Simulation summary

scalar-relativistic r2SCAN predicts that an isolated pair of neutral H and Ta atoms (lowest electronic state found, spin-unrestricted) has a net number of unpaired electrons at 1.3 Å of 4 and a net number of unpaired electrons at 1.4 Å of 4.
RPBE gives an Al_{Co} center in CoSi (P2_13) (remark: not checked against measurements; may not be converged with the cell's size) a relative formation energy of Al (most stable site = 0) under extreme Co-rich conditions, at which a native defect forms at no energy cost of 3.66 eV, a relative formation energy of Al (most stable site = 0) under extreme Si-rich conditions, at which a native defect forms at no energy cost of 0.21 eV and an E_f − E_f,min for Al sites at mid-range chemical potentials of 1.94 eV.
ωB97M-V/SMD//B3LYP-D4 gives HF-induced Zr–N bond rupture in the oxidized zirconium nitride surface model Zr(OH)3-NH2 under aqueous conditions (microsolvated by 3 extra waters, 1 mol/L etchant, metal binds the entering ligand first) (remark: this method missed its lab check; includes the metal's uptake of water; the metal may hold too few waters) an electronic energy change on forming the reactant complex from the isolated reactants of -166.7 kJ/mol, an electronic energy change from the separated reactants to the first transition state (forming the Zr-F bond) of -137.9 kJ/mol, an electronic energy of the pre-cleavage intermediate bearing a new non-water ligand on the metal, referenced to the free reactants of -200.4 kJ/mol, a ΔE(TS2, Zr–N cleavage) relative to separated reactants of -151.0 kJ/mol and a ΔE_el(separated reactants → product complex) of -192.2 kJ/mol.
HSE06 predicts that P on Se's site in 2H-MoSe2 (P63/mmc) (remark: not checked against measurements) has a maximum stable charge state, q_max of 0.00 e and a lowest stable charge state of -1 e.
r2SCAN gives hydrogen interstitial (H_i) in a-In-Ga-Sn-O with In:Ga:Sn = 4:1:1 (total charge -1, r(H–In)₁ = 1.79 Å, r(H–In)₂ = 2.07 Å, r(H···O) = 2.20 Å to the nearest O) (remark: a learned potential made the glass; this method's wavenumbers just missed their lab check) an ω_max of H (harmonic) of 1506 1/cm and a H Bader charge of -0.38 e.
DD-r2SCAN gives Pd on Si's site in beta-Si3N4 (P63/m) (net spin 2 μB at charge 0 and 3 μB at charge -1) (remark: the spin is unsure) a generalised configuration coordinate offset ΔQ between the 0 and -1 charge states of 1.86 amu^½ Å and a largest atomic displacement between the 0 and -1 charge states of 0.15 angstrom.
HSE06 predicts that a Sn_{As} center in AlAs (defect charge of -1) has a nearest-neighbor Sn–Al distance (4 Al atoms) of 2.55 angstrom and a spring constant along the Sn–Al axis for each of the 4 nearest Al atoms of 7.7 eV/Å².
ωB97X-D3(BJ) predicts that the gas-phase reaction MoO2Br2 + Si(NH2)(OSiH3)3 → MoO(NHSi(OSiH3)3)(OH)Br2 (second reactant: a molecular model of an amino group on oxide; surface modeled: silicon oxynitride) (remark: the new group bends back onto the metal, which a surface may not allow) has an entropy change of the reaction at 298 K and 1 bar of -223.2 J/(mol K) and a vibrational zero-point term in Δ_rH of 5.2 kJ/mol.